- Ti2AlC MAX phase, at the r2SCAN equilibrium geometry: DFT (r2SCAN) product of bulk resistivity and electron mean free path for current along a, with constant mean free path 12.4 ×10⁻¹⁶ Ω m², product of bulk resistivity and electron mean free path for current along c, with constant mean free path 51.4 ×10⁻¹⁶ Ω m², resistivity times electron mean free path (same λ for all states, from the directional mean of the conductivity) 16.6 ×10⁻¹⁶ Ω m²
- NbRhP in Pnma, r2SCAN-optimized geometry with lattice parameters b < a < c: r2SCAN with spin–orbit coupling product of bulk resistivity and electron mean free path for current along a, with constant mean free path 18.6 ×10⁻¹⁶ Ω m², ρ₀λ product along b (constant mean free path approximation) 14.0 ×10⁻¹⁶ Ω m², product of bulk resistivity and electron mean free path for current along c, with constant mean free path 18.5 ×10⁻¹⁶ Ω m², resistivity times electron mean free path (same λ for all states, from the directional mean of the conductivity) 16.7 ×10⁻¹⁶ Ω m²
- YPd2In in Fm-3m, r2SCAN structure: r2SCAN with spin–orbit coupling (remark: the lattice has imaginary phonons at 295 K in one or more functionals) ρ₀λ product (constant mean free path approximation) 10.6 ×10⁻¹⁶ Ω m²
- face-centered cubic iridium: DFT (PBEsol) (remark: not checked against measurements) ρ₀λ product (constant mean free path approximation) 3.68 ×10⁻¹⁶ Ω m²
- L21 Ni2ZrAl, at the r2SCAN equilibrium geometry: r2SCAN with spin–orbit coupling (remark: the lattice has imaginary phonons at 295 K in one or more functionals) ρ₀λ product (constant mean free path approximation) 9.66 ×10⁻¹⁶ Ω m²
- CrB-type strontium monosilicide, relaxed using the r2SCAN functional, c the shortest axis and b the longest: hybrid DFT (HSE06) product of bulk resistivity and electron mean free path for current along a, with constant mean free path 52.7 ×10⁻¹⁶ Ω m², ρ₀λ product along b (constant mean free path approximation) 96.3 ×10⁻¹⁶ Ω m², product of bulk resistivity and electron mean free path for current along c, with constant mean free path 30.7 ×10⁻¹⁶ Ω m², resistivity times electron mean free path (same λ for all states, from the directional mean of the conductivity) 48.5 ×10⁻¹⁶ Ω m²
- anti-CdI2-type dititanium oxide, at the r2SCAN equilibrium geometry: DFT (r2SCAN) product of bulk resistivity and electron mean free path for current along a, with constant mean free path 20.8 ×10⁻¹⁶ Ω m², product of bulk resistivity and electron mean free path for current along c, with constant mean free path 11.1 ×10⁻¹⁶ Ω m², resistivity times electron mean free path (same λ for all states, from the directional mean of the conductivity) 16.1 ×10⁻¹⁶ Ω m²
- BaGa4 in I4/mmm, r2SCAN structure: r2SCAN with spin–orbit coupling product of bulk resistivity and electron mean free path for current along a, with constant mean free path 17.7 ×10⁻¹⁶ Ω m², product of bulk resistivity and electron mean free path for current along c, with constant mean free path 33.6 ×10⁻¹⁶ Ω m², resistivity times electron mean free path (same λ for all states, from the directional mean of the conductivity) 21.0 ×10⁻¹⁶ Ω m²